First-principles data

A surface Cu atom (bonded to 9 Cu, and to O of the adsorbate; 0.1 Å above the adsorbate-free surface's top heavy atom; one of 2 alike) beside intact adsorbed Si(OMe)4 on Cu(111) (clean surface) (coverage 1.14 per nm²) was studied in PBEsol ΔSCF on r²SCAN+rVV10 geometries (remark: its lab check passed, but had no case like this), where its binding energy of the Cu 2p3/2 photoemission line (zero at the Fermi level, calibrated using one measured line) equals 932.45 eV and its Cu 2p3/2 binding energy shift relative to the substrate peak equals -0.36 eV.